Simulation summary

Co5Fe2Si (Pbam), (100) surface plane, 4.8 Å slab
functional: PBEsol
density of states within about 0.2 eV of the Fermi level: 1.081 states/eV per atom
spin polarisation near the Fermi level: -43.74 %
largest spin moment on one atom: 2.921 μB

Ba3Mg4Zn4 (I-42m), La substituting for Ba, 1 in 9
functional: PBEsol
substitution energy: 0.06 eV

AlBi2ScO6 (P21/c)
functional: r2SCAN
volume: 11.9 Å³/atom

ScY2Mg (P4mm), neutral point defect Mg_Sc, 32-atom supercell
functional: r2SCAN
density of states within about 0.4 eV of the Fermi level: 1.305 states/eV per atom

Mg3Y3PtCuZn (P3), neutral Mg vacancy, 27-atom cell, from the pure elements
functional: PET-OMat-S (machine-learned potential)
defect formation energy: 1.40 eV

BiLuO4 (C2/c), (010) surface plane, 16.4 Å slab
functional: r2SCAN
surface energy: 1.44 J/m2

SrPbHf2O6 (Imm2), neutral O vacancy (site 2 of 3), 30-atom cell, from the pure elements
functional: HSE06
defect formation energy: 5.90 eV

MgTe (R-3m), nanosheet, 4L
functional: PBEsol+D3(BJ)
electron affinity: 3.44 eV

RbScGeBr6 (P312), In substituting for Sc, 1 in 6
functional: HSE06
calculated widest gap near the Fermi level: 3.340 eV
calculated gap between filled and empty levels: 3.340 eV

Al2TiBa3O9 (P-3m1)
functional: WC
remark: doubtful: the average over energy may be far from the value at the Fermi level itself, and can even change the other way
density of states within about 0.4 eV of the Fermi level: 0.710 states/eV per atom

YSrF5 (C2/c), point defect Br_F (2-fold site), 1 of 20 replaced
functional: r2SCAN
calculated widest gap near the Fermi level: 6.650 eV
calculated gap between filled and empty levels: 6.650 eV

IrO2 (Pa-3), Cl substituting for O, 1 in 16
functional: HSE06
substitution energy: 2.76 eV